According to r2SCAN, Al8 Mn4 Pr1 [I4/mmm] (remark: With all its spins parallel, the crystal lies 4.7 meV per spin above this order in r2SCAN, which is far less than in the model. So its spins don't follow the model, and none of these values can be relied on) has an average spin moment per Mn atom including induced moments of 2.72 Bohr magnetons.
According to r2SCAN, Ce4NpS10 [I4/m] has a volume per atom of 23.4 Å3/atom.
According to r2SCAN, Sc2Ir5GaSi2 [P4/mbm] has an avg. Bader vol. (Sc) of 9.9 Å3, an avg. Bader vol. (Ir) of 20.7 Å3, an avg. Bader vol. (Ga) of 11.8 Å3 and an avg. Bader vol. (Si) of 7.9 Å3.
At the r2SCAN level, Ca3MgCu2 [C2/m] shows a Drude plasma energy ħΩ_p of 3.54 eV, a r.m.s. Fermi speed of 4.63 ×10⁵ m/s, an interconnect figure of merit ρλ of 19.6 ×10⁻¹⁶ Ω m², a lowest free-carrier plasma energy of 3.22 eV, a maximum plasma frequency of 3.81 eV and a product of bulk resistivity and mean free path (ρ_0λ) along the optimal axis of 17.9 ×10⁻¹⁶ Ω m².
According to r²SCAN+rVV10, lecontite (NH4NaSO4·2H2O) has a valence-band separation E_v1 − E_v2 of 0.00 eV.
According to r²SCAN+rVV10, Bi3 Sn1 Te4 Y8 [R-3m] has a N(E_F) with SOC of 0.36 per eV per atom.
At the r²SCAN+U level, Rb3Cu2F6 [I4/mmm] shows an imaginary part of the interband dielectric function at 3 eV of 0.25 and an imaginary part of the interband dielectric function at 5 eV of 0.23.
At the r²SCAN+rVV10 level, platinum disulphide [R-3m] shows a nearest-neighbour Pt–S distance of 2.39 Å.
According to r2SCAN, Hf2Mn [P-3m1] has an imaginary part of the interband dielectric function at 0.5 eV of 88, an imaginary part of the interband dielectric function at 0.75 eV of 78, an imaginary part of the interband dielectric function at 1 eV of 48, an imaginary part of the interband dielectric function at 1.25 eV of 34, an imaginary part of the interband dielectric function at 1.5 eV of 32 and an imaginary part of the interband dielectric function at 2 eV of 20.
At the r2SCAN level, Rh4 Ta1 Zn3 [P4/mmm] shows a Ta-5d N(E_F) per eV per Ta atom of 0.23, a Rh-4d N(E_F) per eV per Rh atom of 0.24 and a Zn-3d N(E_F) per eV per Zn atom of 0.008.
According to r²SCAN+rVV10, Pa1 Se5 Tl5 [C2/m] has a formation energy per atom of -0.76 eV atom⁻¹.
According to r2SCAN, CuTi2S4 [R-3m] has a Cu 3d orbital occupancy per atom of 9.6, a band center ε_3d − E_F of occupied Cu states of -2.92 eV, a Ti 3d orbital occupancy per atom of 2.7, a band center ε_3d − E_F of occupied Ti states of -3.25 eV, a S 3p orbital occupancy per atom of 4.7 and a band center ε_3p − E_F of occupied S states of -4.03 eV.
According to r2SCAN, Ir1 Ni4 Ti1 [C2/m] has a magnitude of m_s(Ni) with SOC of 0.00 Bohr magnetons, a magnitude of m_s(Ir) with SOC of 0.00 Bohr magnetons and a net spin magnetic moment including spin–orbit interaction of 0.00 μB per formula unit.
According to HSE06, C9H3FMn2O6 [C2/c] has a calculated band gap of 3.71 eV.
According to r2SCAN, Al6 Ge5 [R-3c] has a pressure coefficient of the band gap dE_g/dP of 11.6 meV/GPa, a calculated slope of E_g versus the natural logarithm of volume of -0.85 eV, a calculated derivative of the smallest direct gap with respect to ln V of -2.45 eV and a bulk modulus B of 73.9 GPa.
At the HSE06 level, Ac1 Am1 N2 [R-3m] shows a calculated band gap of 0.00 eV.
According to r²SCAN+rVV10, Ag1 Se2 Sn2 Te1 [Cmc21] has a formation energy per atom of -0.23 eV atom⁻¹.
According to r2SCAN, Ca2 In3 Sc1 [Cmmm] has a V_zz at the Sc nucleus of -0.68 ×10²¹ V/m², a scandium electric field gradient (EFG) asymmetry parameter of 0.87, a Sc NQCC (absolute value) of 3.59 MHz and a max. NQR freq. (Sc) of 0.708 MHz.
At the r²SCAN+U shifted to the HSE06 gap level, ZnVF6 [P-1] shows a direct absorption onset at α = 1 μm⁻¹ of 3.36 eV, a calculated onset energy in excess of the band gap E_g of 0.09 eV, a direct absorption onset at α = 10 μm⁻¹ of 5.41 eV, an absorption coefficient at 589 nm from direct transitions of 0.00 per μm and an ideal solar cell efficiency η (thickness L = 0.5 μm, direct absorption) of 1.1 %.
According to r²SCAN+rVV10, Cu1 Pb1 Se3 Sm1 [Cmcm] (remark: 4f levels left out) has a calculated E_g^dir of 1.53 eV, a calculated E_g (with SOC) of 1.20 eV and a calculated direct band gap with SOC of 1.42 eV.
According to r2SCAN, BiMg2IrO8 [Cmmm] has a net magnetization of 0.00 μ_B/atom.
At the r²SCAN+rVV10 level, Cl4 Cs2 O2 Os1 [I4/mmm] shows a valence-band hole effective mass within the ab plane of 1.8 m_e.
According to r2SCAN, Al1 Pt1 Rh1 Zn1 [P4mm] has an electronic DOS at the Fermi energy of 0.28 per eV per atom.
According to r²SCAN+U, Fe1 O6 Sr2 Zr1 [P4/mmm] has a reflectivity (450 nm) of 21 %, a reflectivity (550 nm) of 15 %, a reflectivity (633 nm) of 15 % and a reflectivity (650 nm) of 15 %.